The etch reaction 1/2 La2O3(s) + 3 Hacac(g) → La(acac)3(g) + 1.5 H2O(g) of bulk La2O3 (space group P-3m1) was studied in r2SCAN+rVV10, where its overall energy of reaction per atom etched equals -0.27 eV. The etch reaction InF3(s) + 3 CH4(g) → In(CH3)3(g) + 3 HF(g) of bulk InF3 (space group R-3c) was studied in RPBE//r2SCAN+rVV10 (remark: only r2SCAN+rVV10 has a lab check's verdict), where its overall energy of reaction per atom etched equals 4.58 eV.